## hydroxylated monoclinic ZrO2(-111), with 4.5 bridging OH per nm², reaction [C2H3O2]* + MoO2Cl2 → Cl* + [C2H3O2]MoO2Cl* at a full inhibitor layer of acetic acid (bound by AcOH + OH* → C2H3O2* + H2O; 4.5 per nm²), less one molecule per cell,, 1.33 nm² cell, gas at 10 Pa
transition-state theory on HSE06-D3(BJ)//r2SCAN+rVV10 results
remark: not checked against measurements; from a constrained structure, not a true saddle; the constraint may raise the top; with estimated vibrations
lg(k/s⁻¹) for the reaction starting from the adsorbed state, 400 °C: -0.1

## rock-salt TiC (Fm-3m), O migration by the vacancy mechanism, path: the lowest for long-range travel, on C's site, paired with a vacancy of C
DFT-r2SCAN results
remark: a rival form or path lies close; not checked against measurements
lowest principal value of the elastic dipole difference, saddle point minus orientation-averaged ground state (positive = expansive): -4.6 eV
second-largest eigenvalue of the migration dipole tensor P_sad − ⟨P_gs⟩, ground state averaged over its orientations, positive sign for dilation: 5.4 eV
highest principal value of the activation elastic dipole tensor (saddle point minus orientation-averaged ground state, positive for expansion): 24.4 eV

## trivalent germanium defect bonded to three oxygen atoms near the boundary between nitrided GeO2 and (001) germanium, 5.1 Å into the amorphous GeO2 from interface 1, Fermi level at the VBM of Ge, against H2 molecules
DFT-HSE06 results
remark: one site in one model; the defect moves or rebonds away from this site; not checked against measurements
formation energy relative to the H-passivated site (q = +1): 0.93 eV

## anatase (TiO2), As at an interstitial site (As(i))
r2SCAN with HSE06 band edges results
remark: a lower state may be missing; a charge may not be stable; a further charge may be stable
maximum stable charge state: 5 e